formula & space group & functional & result \\
\hline
Ba$_2$PtO$_2$F$_2$ & I4/mmm & PBEsol & electronic DOS in a window of about ±0.2 eV centered on the Fermi energy 0.429 states/eV per atom \\
MoCrGaC & P$\bar{3}$m1 & PBEsol & electronic DOS in a window of about ±0.2 eV centered on the Fermi energy 0.761 states/eV per atom; G$_{Hill}$ 106.4 GPa; polycrystalline Young's modulus (Hill) 270.6 GPa; C$_{11}$ 301.1 GPa; C$_{12}$ 96.25 GPa; C$_{13}$ 166.4 GPa \\
T′-La2CuO4 & I4/mmm & WC & electronic DOS in a window of about ±0.2 eV centered on the Fermi energy 0.124 states/eV per atom \\
Ti$_2$Fe$_2$Rh$_2$ZnAl & P$\bar{4}$m2 & PBEsol & electronic DOS in a window of about ±0.2 eV centered on the Fermi energy 0.898 states/eV per atom; spin polarization near E$_F$ -23.77 %; G$_{Hill}$ 95.70 GPa; polycrystalline Young's modulus (Hill) 249.0 GPa; C$_{11}$ 340.5 GPa; C$_{12}$ 129.9 GPa \\